DFT results

formula & system & method & remark & isotropic ¹¹⁵In hyperfine coupling [MHz] & principal ¹¹⁵In hyperfine value (smallest in size) [MHz] & principal ¹¹⁵In hyperfine value (middle in size) [MHz] & principal ¹¹⁵In hyperfine value (largest in size) [MHz] \\
\hline
low-density amorphous InGaZnO$_{4}$ (5.53 g/cm³) & In atom (neighbours O at 2.06, 2.11, 2.17 and 2.18 Å; nearest metal Ga at 3.01 Å; 1.95 Å from the defect) at an O vacancy (charge +1; the missing O was bonded to 3 In; nearest metals In at 1.9 Å, In at 2.0 Å, In at 2.6 Å, Ga at 2.9 Å and In at 3.1 Å) & r2SCAN & not checked against measurements; a learned potential made the glass; this method's Ga and In couplings were 30 to 70% too small in two measured radicals; the isotropic part lacks core polarization; this form is never the stable one in HSE06 & 1415 & 1356 & 1363 & 1527 \\